{"formula": "orthorhombic La2YRhPd2Sn3", "sg": "No. 38", "xc": "MACE-MPA-0 (machine-learned potential)", "bulk modulus B [GPa]": 82}
{"formula": "orthorhombic RuB", "sg": "No. 71", "case": "Ru-site Fe, doped with 12.5% iron", "xc": "DFT (r2SCAN)", "cell parameter a [Å]": 2.891, "b-axis length [Å]": 4.900, "length of lattice vector c [Å]": 5.663, "average distance from the dopant site to its 6 nearest neighbors [Å]": 2.121, "atomic volume change ΔΩ/Ω0 [%]": -2.225}
{"formula": "cubic K2SiH6", "case": "H-site O, 1 of 24 replaced", "xc": "TM", "remark": "doubtful: the moment doesn't fit the electron count, so bands are partly filled on this k-mesh", "total spin moment ms of the cell [Bohr magnetons]": 0.705, "largest atomic spin magnetic moment [Bohr magnetons]": 0.070}
{"formula": "trigonal VSiC2", "sg": "No. 156", "case": "neutral interstitial vanadium, 48-atom cell, chemical potentials of the pure elements", "xc": "SevenNet-0 (machine-learned potential)", "formation enthalpy [eV]": -1.5}
{"formula": "La4Ir3Cu", "sg": "Pmm2", "xc": "HSE12s", "average DOS within approximately ±0.4 eV of the Fermi level [states/eV per atom]": 0.487}
{"formula": "trigonal LuCuZnAs2", "sg": "No. 156", "case": "neutral Zn-site vacancy, 30-atom cell, chemical potentials of the pure elements", "xc": "DFT (r2SCAN)", "formation enthalpy [eV]": 0.9}
{"formula": "monoclinic InTeI", "sg": "No. 12", "case": "neutral In-site vacancy, 36-atom cell, chemical potentials of the pure elements", "xc": "rVV10", "formation enthalpy [eV]": 2.4}
{"formula": "rhombohedral Ca2RhPt3", "sg": "No. 166", "case": "neutral Rh-site vacancy, 24 atoms per supercell", "xc": "hybrid DFT (HSE06)", "average DOS within approximately ±0.4 eV of the Fermi level [states/eV per atom]": 0.439}